DFT results

the reaction Ir(C2H4)2(acac)* → Ir(CH3C(O)CHC(CH2)O)(C2H4)2* + H* on Ir(100) (acac: acetylacetonate) was studied in harmonic transition-state theory on rev-vdW-DF2 (remark: this method missed its lab check on barriers; a bond is so stretched that an adsorbate may be little more than its pieces; it probably has a faster way to split), where its log10(k$_{rev}$/s⁻¹) at 300 °C, per site at unit coverages equals -0.7. Within harmonic transition-state theory on RPBE//rev-vdW-DF2, the reaction Ru(C2H5)Cp(CO)2* + O* → Ru(cyclo[CCHCHCHCH])(C2H5)(CO)2* + OH* on Ru(10-11) (remark: a ligand is bound by another atom than usual; an adsorbate's ring lies on the surface, and has nearly left its metal) is found to have a log10(k$_{rev}$/s⁻¹) at 300 °C, per site at unit coverages of -3.1. HCOOH* → CHOH* + O* on Mo(110) precovered with 2.7 CH$_2$CHCH$_2$/nm² (simulation cell of 1.12 nm² in the surface plane) was studied in harmonic transition-state theory on r²SCAN+rVV10//rev-vdW-DF2 (remark: the same calculation in rev-vdW-DF2 missed its lab check on clean surfaces' barriers; an adsorbed state may be short-lived), where its log10(k$_{rev}$/s⁻¹) at 300 °C, per site at unit coverages equals -3.0. Within harmonic transition-state theory on rev-vdW-DF2, H$_2$O$_2$* → OOH* + H* on Rh(111) precovered with 11.9 O/nm² (simulation cell of 1.01 nm² in the surface plane) (remark: this method missed its lab check on clean surfaces' barriers; the layer rearranges into a higher form than its reference, and a lower one may exist; an adsorbed state may be short-lived) is found to have a log10(k$_{rev}$/s⁻¹) at 300 °C, per site at unit coverages of 12.9. Within harmonic transition-state theory on optB88-vdW//rev-vdW-DF2, the reaction Si3H8* → SiH3SiH2* + SiH3* on Ni/Si-terminated NiSi(111) precovered with 2.6 PF3 per nm² (1.16 nm² cell) (remark: the same calculation in rev-vdW-DF2 missed its lab check on clean surfaces' barriers; the layer rearranges into a higher form than its reference, and a lower one may exist; a lower path, on which other bonds change too, may exist) is found to have a log10(k$_{rev}$/s⁻¹) at 300 °C, per site at unit coverages of -10.2 and a log10 of the reactive sticking probability at 300 °C, assuming no blocking by the layer of -11.8. Within harmonic transition-state theory on rev-vdW-DF2, SiH$_2$I$_2$* → SiHI$_2$* + H* on Si-terminated C54-TiSi$_2$(111) with preadsorbed N(CH$_3$)$_2$ at 3.7 nm⁻² (simulation cell of 1.36 nm² in the surface plane) (remark: this method missed its lab check on clean surfaces' barriers; the layer rearranges into a higher form than its reference, and a lower one may exist) is found to have a log10(k$_{rev}$/s⁻¹) at 300 °C, per site at unit coverages of 1.0. the reaction Al(CH3)3* → Al(CH3)2* + CH3* on Al-terminated RuAl(100) precovered with 2.5 (EtCp) per nm² (simulation cell of 1.61 nm² in the surface plane) was studied in harmonic transition-state theory on r²SCAN+rVV10//rev-vdW-DF2 (remark: the same calculation in rev-vdW-DF2 missed its lab check on clean surfaces' barriers; the layer rearranges into a higher form than its reference, and a lower one may exist; an adsorbed state may be short-lived; the barrier may be far too high, as the path may not begin at the reactant's lowest pose; the saddle has no imaginary mode on a rigid slab; the search may have missed a lower arrangement of the layer), where its log10(k$_{rev}$/s⁻¹) at 300 °C, per site at unit coverages equals 10.8. the transfer of one hydrogen atom from SiH$_3$CH$_3$* to the surface, leaving SiH$_2$CH$_3$*, on Cl-modified CoSi(100) (Co/Si-terminated, 8.5 preadsorbed Cl/nm²) (simulation cell of 1.17 nm² in the surface plane) was studied in harmonic transition-state theory on optB88-vdW//rev-vdW-DF2 (remark: the same calculation in rev-vdW-DF2 missed its lab check on clean surfaces' barriers; the surface itself rearranges; the layer rearranges into a higher form than its reference, and a lower one may exist), where its log10(k$_{rev}$/s⁻¹) at 300 °C, per site at unit coverages equals 9.2. the reaction Mo(N(CH3)2)4(NH3)* → Mo(N(CH3)2)3(NH3)* + N(CH3)2* on Mo/N-terminated β-Mo2N(001) was studied in harmonic transition-state theory on r²SCAN+rVV10//rev-vdW-DF2 (remark: the same calculation in rev-vdW-DF2 missed its lab check on barriers; only an estimate, as no saddle converged), where its log10(k$_{rev}$/s⁻¹) at 300 °C, per site at unit coverages equals -0.7.